1. Sc2InN3 (space group I4/mmm), (110) slab, 4.6-Å-thick slab: DFT (PBE) mean distance to the nearest neighbour 2.173 Å, distance between the film's outermost nuclei 2.401 Å, shortest distance between two atoms 2.117 Å
2. FeCoP2S6 (space group C2), ultrathin sheet, 1L: rev-vdW-DF2 mean distance to the nearest neighbour 2.111 Å, height between the outermost atoms 3.251 Å, lattice constant a 5.812 Å, lattice constant b 10.02 Å
3. GeNiSi (space group F-43m), (110) slab, 9.9-Å-thick slab: DFT (PBE) mean distance to the nearest neighbour 2.381 Å, distance between the film's outermost nuclei 8.233 Å, shortest distance between two atoms 2.293 Å
4. L10 NiPt (space group P4/mmm), (101) surface, 4.3 Å film: DFT (PBE) mean distance to the nearest neighbour 2.595 Å, distance between the film's outermost nuclei 2.175 Å, shortest distance between two atoms 2.595 Å
5. rocksalt calcium telluride (space group Fm-3m), (001) slab, 9.4-Å-thick slab: DFT (PBEsol) mean distance to the nearest neighbour 3.105 Å, distance between the film's outermost nuclei 6.430 Å, shortest distance between two atoms 3.059 Å
6. CdZnTe2 (space group P3m1), (11-20) surface, 4.5 Å film: DFT (PBE) mean distance to the nearest neighbour 2.666 Å, distance between the film's outermost nuclei 2.960 Å, shortest distance between two atoms 2.594 Å
7. Ge4Si3C (space group Cm), (010) slab, 9.4-Å-thick slab: DFT (PBEsol) mean distance to the nearest neighbour 2.166 Å, distance between the film's outermost nuclei 8.454 Å, shortest distance between two atoms 1.804 Å
8. chalcopyrite copper gallium diselenide (space group I-42d), (110) slab, 7.9-Å-thick slab: DFT (PBEsol) mean distance to the nearest neighbour 2.354 Å, distance between the film's outermost nuclei 6.646 Å, shortest distance between two atoms 2.305 Å
9. ZrPtGe2 (space group Pmn2_1), (100) slab, 8.2-Å-thick slab: DFT (PBE) mean distance to the nearest neighbour 2.617 Å, distance between the film's outermost nuclei 6.585 Å, shortest distance between two atoms 2.495 Å
10. SrLaCuO4 (space group I4mm), (100) slab, 5.7-Å-thick slab: DFT-LDA mean distance to the nearest neighbour 2.094 Å, distance between the film's outermost nuclei 4.641 Å, shortest distance between two atoms 1.869 Å
11. YLuV2O8 (space group I-4m2), (100) slab, 7.1-Å-thick slab: DFT (PBE) mean distance to the nearest neighbour 1.801 Å, distance between the film's outermost nuclei 6.167 Å, shortest distance between two atoms 1.668 Å
12. In2Al2PAs3 (space group Cm), (010) slab, 8.2-Å-thick slab: DFT (PBEsol) mean distance to the nearest neighbour 2.446 Å, distance between the film's outermost nuclei 6.931 Å, shortest distance between two atoms 2.342 Å
13. Al (space group Fm-3m), (001) surface, 8.0 Å film: DFT-LDA mean distance to the nearest neighbour 2.817 Å, distance between the film's outermost nuclei 6.147 Å, shortest distance between two atoms 2.817 Å
14. HgZnBiBr (space group P3m1), (11-20) slab, 9.4-Å-thick slab: DFT (PBE) mean distance to the nearest neighbour 2.693 Å, distance between the film's outermost nuclei 8.150 Å, shortest distance between two atoms 2.646 Å
15. RuTi, (110) film, about 9 Å thick, with Ir for the outermost Ru: DFT-LDA mean distance to the nearest neighbour 2.573 Å, height between the outermost atoms 6.655 Å, distance from a replaced site to the nearest atom of the rest of the film 2.524 Å
16. cubic Mo4GaS8, (001) slab, 14.5-Å-thick slab: DFT (PBEsol) mean distance to the nearest neighbour 2.308 Å, distance between the film's outermost nuclei 12.34 Å, shortest distance between two atoms 2.266 Å